Calculated properties

crystal, space group, system, method, remark, CO adsorption energy (RPA) [eV]
BiPd6Pa (001) surface, P4/mmm, sites: 2, "RPA, on RPBE's structures", -, -0.64
Ni3Y4Ge (001) surface, Pmm2, -, "RPA, on RPBE's structures", -, -1.54
Au5NiCa6 (001) surface, P4/mmm, sites: 2, "RPA, on RPBE's structures", relaxed again to a volume 8% larger than its try's, -1.66
zinc-blende GeSi (110) surface, -, sites: 1, "RPA, on RPBE's structures", -, -0.55
HfTaSnB3, Cmcm, "(010) surface, sites: 1", the study of adsorption in the RPA (on RPBE's orbitals and r2SCAN's structures), -, -0.06
Ru2LaC2 (111) surface, Fddd, -, "RPA, on RPBE's structures", -, -1.30
Sn2AuRh (010) surface, P21/m, -, "RPA, on RPBE's structures", -, -1.13
HfZrCN, P4/mmm, "(110) surface, sites: 2", "RPA, on RPBE's structures", -, -0.41
TiNi3-type ThPd3, P63/mmc, "(0001) surface, sites: 2", "RPA, on RPBE's structures", -, -0.45
RhMg2Si (0001) surface, P63/mmc, sites: 2, "RPA, on RPBE's structures", -, -0.30
ZnNi2Ge3 (0001) surface, R3m, sites: 2, "RPA, on RPBE's structures", -, -0.70
Cu2ZnSiSe2S2, C2, "(100) surface, sites: 1", "RPA, on RPBE's structures", -, -0.37
Zn2Ir2La (111) surface, P4/mmm, -, "RPA, on RPBE's structures", -, -1.74
Al2PtNi (110) surface, Fm-3m, sites: 2, "RPA, on RPBE's structures", -, -0.69
Ag2Pt2OsRe (001) surface, P2/m, sites: 2, "RPA, on RPBE's structures", -, -0.08
IrCa2Si (0001) surface, R3m, -, "RPA, on RPBE's structures", -, -0.50
Zr6Sc3K2O6N6 (001) surface, Cm, sites: 1, "RPA, on RPBE's structures", -, -0.08
GaNi2Ge3 (0001) surface, R3m, sites: 2, "RPA, on RPBE's structures", -, -0.11
Pd5La2Si2 (001) surface, P4/mmm, -, "RPA, on RPBE's structures", -, -1.09
Sn2Pd3Rh5 (0001) surface, R-3m, sites: 2, "RPA, on RPBE's structures", -, -0.99
Sc3Zr7W2N12, C2/m, "(001) surface, sites: 2", "RPA, on RPBE's structures", -, -1.20
Hf5Ge4 (010) surface, Pnma, -, "RPA, on RPBE's structures", -, -1.32
cubic VSrO3 (001) surface, Pm-3m, sites: 1, "RPA, on RPBE's structures", -, -0.39
Ga2Rh3Ti (001) surface, P4/nmm, sites: 2, "RPA, on RPBE's structures", -, 0.03
ReTi4Sc3N8 (20-1) surface, Cm, sites: 2, "RPA, on RPBE's structures", -, -1.50
InNi3As (100) surface, Pbcm, -, "RPA, on RPBE's structures", -, -1.04
Ni3GeSi5, P3m1, "(0001) surface, sites: 2", "RPA, on RPBE's structures", -, 0.06
GaRu3Ge2 (11-20) surface, P-3m1, -, "RPA, on RPBE's structures", -, -1.50
Nb3Na2O6 (0001) surface, P63/mcm, sites: 2, "RPA, on RPBE's structures", -, -0.13
PdLaAsO (001) surface, P4/nmm, sites: 1, "RPA, on RPBE's structures", -, -0.40
LuMg2Rh2, I4/mmm, "(001) surface, sites: 2", "RPA, on RPBE's structures", -, -0.11
GaRu3 (001) surface, C2/m, sites: 2, "RPA, on RPBE's structures", -, -0.81